First-principles data

Crystal; Symmetry; Case; Functional; Remark; Result; experiment
In3Al4P4Sb3; R3m; neutral Al interstitial, 42-atom cell; PBEsol; -; largest shift of a host atom 1.951 Å; -
MgZn2-type BaMg2; -; -; r2SCAN; -; "lattice constant a 6.656 Å; lattice constant c 10.56 Å"; a = 6.649, c = 10.676 Å (MgZn2 type (C14))
Mg1 Sc2 Zn1; P4mm; (110) surface, 11.1 Å thin film; r2SCAN-L; -; density of states within about 0.2 eV of the Fermi level 1.159 states/eV per atom; -
La5Ir2; C2/c; -; r2SCAN; -; "lattice constant a 17.05 Å; lattice constant b 6.843 Å; lattice constant c 7.378 Å; density 8.367 g/cm³; mean distance to the nearest neighbour 2.854 Å; β of the conventional cell 95.52 °"; -
MgRhSb; F-43m; Sn substituting for Mg, 1 in 8; AM05; -; density of states within about 0.4 eV of the Fermi level 0.569 states/eV per atom; -
Ge1 Hf1 Ti1; P4/nmm; zirconium replacing hafnium, site fraction 1/8; MACE-MPA-0 (machine-learned potential); -; substitution energy -0.20 eV; -
Ba3Sr3La2In8; I4/mmm; -; HSE06; -; volume 34.9 Å³ per atom; -
Al5 Ba1 Mg7; Cm; neutral interstitial aluminum, 26 atoms per supercell; MS0; -; density of states within about 0.4 eV of the Fermi level 0.378 states/eV per atom; -
Co2 Cu1 Ru1; P4/mmm; silver replacing copper, site fraction 1/8; PBEsol; -; "density of states within about 0.4 eV of the Fermi level 1.212 states/eV per atom; spin polarisation near the Fermi level -30.70 %; net spin moment of the cell 36.87 μB; largest spin moment on one atom 1.703 μB"; -
Mg2ZnTe3; Cc; (010) surface, 6.7 Å film; r2SCAN; -; ionization potential 5.93 eV; -
Ca3 Lu4 O9; R3; neutral lutetium vacancy (site 1 of 4), 32-atom supercell, elemental reference states; PBEsol; -; defect formation energy 11.73 eV; -
Ag1 Al6 Cu3; P3m1; zinc replacing copper (site 1 of 3), site fraction 1/12; PBEsol; -; density of states within about 0.4 eV of the Fermi level 0.298 states/eV per atom; -
Ti2MoSb; P4/mmm; (110) surface, 4.8 Å film; HSE06; -; work function 4.37 eV; -
Fr1 Na2 S4 Sb1; I-42m; tin replacing antimony, site fraction 1/4; HSE06; doubtful: it includes the strain energy of another functional's geometry; substitution energy 1.04 eV; -
Pd4 Ti1; I4/m; neutral titanium-on-palladium antisite, 30 atoms per supercell; r2SCAN; -; "mean outward shift of the defect site's first shell of neighbours -0.009 Å; largest shift of a host atom 0.185 Å"; -
Mg1 O8 Zn7; C2; neutral zinc vacancy (site 4 of 4), 32-atom supercell, elemental reference states; LDA; doubtful: it includes the strain energy of another functional's geometry; defect formation energy 6.00 eV; -
Al4 Co1 Ge2 Sc2; I4/mmm; -; PET-OMat-S (machine-learned potential); -; "elastic constant C44 50.92 GPa; Poisson's ratio (Hill average) 0.230; longitudinal speed of sound in a polycrystal 6.295 km/s; transverse speed of sound in a polycrystal 3.728 km/s; elastic Debye temperature 477.1 K"; -
Ca2 P3 Pt7 Sc1; I-4m2; -; LDA; -; density of states within about 0.4 eV of the Fermi level 0.324 states/eV per atom; -
Ca2 O6 Pb1 Zr1; R3; neutral interstitial lead, 40-atom supercell, elemental reference states; HSE06; -; defect formation energy 4.71 eV; -
Ga1 K1 Sb4; Pnma; silicon replacing gallium, site fraction 1/8; LDA; doubtful: it includes the strain energy of another functional's geometry; substitution energy 0.64 eV; -
TiCo2P2; P-3m1; -; vdW-DF2; -; density of states within about 0.4 eV of the Fermi level 0.853 states/eV per atom; -
As2 B5 P1 Sb2; Imm2; (010) surface, 6.9 Å thin film; PBEsol; -; surface energy 1.47 J/m²; -
Mg1 Sb2 Sr2; Cmc2_1; (100) surface, 7.1 Å thin film; SCAN+rVV10; -; electron affinity 3.37 eV; -
Co9 Nb1 Ta2; R-3m; (0001) surface, 6.2 Å thin film; r2SCAN; -; work function 4.92 eV; -
Ca2 Hf1 Sb4 Zr1; P2/m; neutral zirconium-on-hafnium antisite, 32 atoms per supercell; r2SCAN; -; "mean outward shift of the defect site's first shell of neighbours 0.020 Å; largest shift of a host atom 0.021 Å"; -
CoAgCu4; P4mm; (110) surface, 7.3 Å film; HSE06; -; work function 4.15 eV; -
Mg1 Te2 Zn1; Pna2_1; (010) surface, 8.9 Å thin film; HISS; -; ionization potential 6.44 eV; -
Co4 Fe4 Ge3 Si1; Pm; -; r2SCAN; -; calculated band gap 0.00 eV; -
Al1 In7 N8; P3m1; neutral indium vacancy (site 3 of 7), 48 atoms per supercell; MS-PBEl; -; "net spin moment of the cell 3.099 μB; largest spin moment on one atom 0.564 μB"; -
Cu1 Ir4 P3 Y2; P-4m2; neutral phosphorus vacancy (4-fold site), 40 atoms per supercell; r2SCAN; -; "mean outward shift of the defect site's first shell of neighbours 0.266 Å; largest shift of a host atom 0.266 Å"; -
M-type GdTaO4; C2/c; -; AM05+U; -; largest spin moment on one atom 6.861 μB; -
Au1 Ca3 Ge2 In3; P-62m; -; PBEsol; -; volume 22.9 Å³ per atom; -